Computed values

Ga2In4N3As3 (Pmm2)
functional: DFT-PBEsol
E_form: 0.01 eV atom⁻¹

alpha-Rh2As
functional: DFT-HSE06
E_form: -0.72 eV atom⁻¹

CsRbIn2I4 (C2)
functional: DFT-PBEsol
E_form: -1.09 eV atom⁻¹

Sc2YN3 (Cmcm)
functional: DFT-r2SCAN
E_form: -2.05 eV atom⁻¹

TaNb4N5 (Amm2)
functional: DFT-HSE06
E_form: -1.29 eV atom⁻¹

AuInSTe (I212121)
functional: DFT-r2SCAN
E_form: -0.32 eV atom⁻¹

W2Cu3Zn (P4/mmm)
functional: DFT-r2SCAN
E_form: 0.22 eV atom⁻¹

Ti2TaCd (Fm-3m)
functional: rVV10
E_form: 0.14 eV atom⁻¹

PbTa2O6 (C2/m)
functional: DFT-PBEsol
E_form: -2.53 eV atom⁻¹

VTaMoRu (P4mm)
functional: PBEsol+SOC
remark: doubtful: it includes the strain energy of another functional's geometry
E_form: -0.25 eV atom⁻¹

KLaGe2O6 (Imm2)
functional: DFT-PBEsol
E_form: -2.16 eV atom⁻¹

PbCdSnS3 (P3m1)
functional: PET-OMat-S (machine-learned potential)
E_form: -0.48 eV atom⁻¹

LiRuAs (P-62m)
functional: DFT (LDA)
E_form: -0.40 eV atom⁻¹

VAu (P21/m)
functional: BEEF-vdW
E_form: 0.05 eV atom⁻¹

MgPb2SnSe3S (Pm)
functional: DFT-HSE06
E_form: -0.71 eV atom⁻¹

KIrSe2 (P-3m1)
functional: DFT-r2SCAN
E_form: -0.78 eV atom⁻¹